DFT results

1. IrAlO4 [Pmmn]: AM05 electronic DOS in a window of about ±0.4 eV centered on the Fermi energy 0.351 states/eV per atom
2. FePb4 [P4/mcc]: r2SCAN (remark: doubtful) atomic volume 27.6 Å3/atom
3. InAl6P7 [R3m]: HSE06 computed direct band gap 2.820 eV
4. Ti2PtNiSi2 [R3m], uniaxially strained by +1.2% along [11-20]: r2SCAN mean ε_trans -0.325 %
5. Zr2Ir2Zn [P4/mbm]: MACE-MPA-0 (machine-learned potential) lowest zone-centre optic mode frequency (negative when imaginary) -61.59 cm-1
6. Cu2ZnPbS4 [Ama2]: TPSS (remark: doubtful: it includes the strain energy of another functional's geometry) ΔE_f -0.25 eV atom⁻¹
7. HgIn4Sb4Se [R3m], on the lattice of HgIn4Sb4S: r2SCAN mean nearest-neighbour (NN) spacing 2.753 Å, average Se-site bond length (4 nearest neighbors) 2.753 Å
8. Mn3Co5Pt2 [P3m1]: MS-B86bl spin polarization ratio near the Fermi energy 3.30 %